Calculated properties

diindium pentatelluride (I4/m); PBEsol (remark: without LO-TO splitting); ω_max(Γ): 188 cm-1
Sc2MgO4 (R3m), at 5 GPa; PBEsol (remark: without LO-TO splitting); ω_max(Γ): 681 cm-1